Computed values

| crystal | space group | case | functional | remark | result |
|---|---|---|---|---|---|
| tetragonal Rh2BaAs2 | I4/mmm | lattice fixed to that of BaRh2P2 | SevenNet-l3i5 (machine-learned potential) | - | minimum optical phonon frequency ω_min at the Γ point (imaginary modes negative) 88.48 cm-1 |
| CaLaNiCu | Amm2 | - | SevenNet-0 (machine-learned potential) | - | shear modulus (VRH average) 11.57 GPa; VRH Young's modulus 32.24 GPa; Hill-averaged Poisson ratio 0.394; longitudinal wave speed cL in a polycrystal 3.493 km s⁻¹; speed of sound (shear waves, polycrystal) 1.464 km s⁻¹; Debye temperature from elastic constants 172.9 K |
| tetragonal InNbTa2 | P4/mmm | lattice fixed to that of Zr2NbIn | PBEsol | - | computed band gap 0.0 eV |
| monoclinic ZnSeF | C2 | +2.4% equibiaxial strain in (001), other strain components zero | PBEsol | without LO-TO splitting | highest-frequency Γ mode without LO–TO splitting 491 cm-1 |
| monoclinic Zn3CdSe3Te | Cm | - | PET-OMAD-S (machine-learned potential) | - | Debye temperature from elastic constants 227.6 K |
| RbBaAs | P63/mmc | - | GW (G0W0@HSE06) | - | computed min. direct gap 1.612 eV |
| monoclinic Al2In4NSbAs4 | Pm | ε_[100] = +1.5%, uniaxial | r2SCAN | - | minimum optical phonon frequency ω_min at the Γ point (imaginary modes negative) 37.05 cm-1 |
| Ca2AgCuS4 | C2/m | - | r2SCAN | - | mass density 3.756 g/cc; average distance from each atom to its closest neighbor 2.440 angstrom; cell parameter a 7.752 angstrom; b-axis length 10.81 angstrom; c lattice constant 4.009 angstrom; interaxial angle β in the conventional cell 91.46 ° |